{"compound": "(100) FeCoB2 surface", "space_group": "Pmn2_1", "system": "7.5 Å thin film", "method": "GGA-PBE", "density of states within about 0.2 eV of the Fermi energy [states/eV per atom]": 0.607, "spin polarization near the Fermi level [%]": -47.35, "maximum site-projected spin moment [μB]": 1.972}
{"compound": "(11-20) 1H-CaAlSi surface", "space_group": "P-6m2", "system": "8.4 Å thin film", "method": "GGA-PBE", "density of states within about 0.2 eV of the Fermi energy [states/eV per atom]": 0.532}
{"compound": "(110) MoGeSi surface", "space_group": "I4mm", "system": "6.9 Å thin film", "method": "GGA-PBEsol", "density of states within about 0.2 eV of the Fermi energy [states/eV per atom]": 0.715}
{"compound": "CSi3", "space_group": "R3m", "system": "(11-20) surface, 8.2 Å film", "method": "LDA", "density of states within about 0.2 eV of the Fermi energy [states/eV per atom]": 0.290}
{"compound": "InGa", "space_group": "Pm-3m", "method": "r²SCAN", "density of states within about 0.2 eV of the Fermi energy [states/eV per atom]": 0.398, "average Fermi velocity [10⁵ m/s]": 14.97}
{"compound": "Sr3CrN3", "space_group": "P63/m", "system": "(0001) surface, 13.1 Å film", "method": "GGA-PBEsol", "remark": "doubtful", "density of states within about 0.2 eV of the Fermi energy [states/eV per atom]": 0.230}
{"compound": "(010) MnP-type PdSi surface", "system": "6.9 Å thin film", "method": "GGA-PBEsol", "density of states within about 0.2 eV of the Fermi energy [states/eV per atom]": 0.407}
{"compound": "(11-20) MoN surface", "space_group": "P6_3/mmc", "system": "4.3 Å thin film", "method": "AM05", "density of states within about 0.2 eV of the Fermi energy [states/eV per atom]": 0.455}
{"compound": "(11-20) CaAl2Si2 surface", "space_group": "P-3m1", "system": "6.2 Å thin film", "method": "GGA-PBEsol", "density of states within about 0.2 eV of the Fermi energy [states/eV per atom]": 0.286}
{"compound": "rock-salt ScSb", "space_group": "Fm-3m", "system": "(001) surface, 14.7 Å film", "method": "GGA-PBE", "density of states within about 0.2 eV of the Fermi energy [states/eV per atom]": 0.179}
{"compound": "CoRu", "space_group": "R-3m", "method": "GGA-PBEsol", "density of states within about 0.2 eV of the Fermi energy [states/eV per atom]": 1.389, "average Fermi velocity [10⁵ m/s]": 4.030, "spin polarization near the Fermi level [%]": -7.87, "maximum site-projected spin moment [μB]": 0.917}
{"compound": "rock-salt HfN", "space_group": "Fm-3m", "method": "LDA", "density of states within about 0.2 eV of the Fermi energy [states/eV per atom]": 0.310, "average Fermi velocity [10⁵ m/s]": 10.80}
{"compound": "NbV", "system": "(100)-cut slab, ~8 Å thick", "method": "LDA", "remark": "doubtful", "density of states within about 0.2 eV of the Fermi energy [states/eV per atom]": 1.281}
{"compound": "(010) AgAl3 surface", "space_group": "R-3m", "system": "4.3 Å thin film", "method": "vdW-DF-C09", "density of states within about 0.2 eV of the Fermi energy [states/eV per atom]": 0.425}
{"compound": "Ti2C", "space_group": "R-3m", "system": "(11-20) surface, 6.2 Å film", "method": "GGA-PBEsol", "density of states within about 0.2 eV of the Fermi energy [states/eV per atom]": 1.212}
{"compound": "(001) face-centered cubic Ag surface", "system": "8.0 Å thin film", "method": "LDA", "density of states within about 0.2 eV of the Fermi energy [states/eV per atom]": 0.262}